DFT results

HSE run on Ga₃Al₃N₂P₄ (space group Pm), Ge_Ga center (next to 3 N), 1-in-6 replacement (remark: doubtful: it includes the strain energy of another functional's geometry) finished: substitution energy E_sub = 1.93 eV
GGA-PBEsol run on TaSi (space group P213), (001) surface, 7.5 Å film finished: density of electronic states g(E) within roughly 0.2 eV on either side of the Fermi level = 0.515 states/eV per atom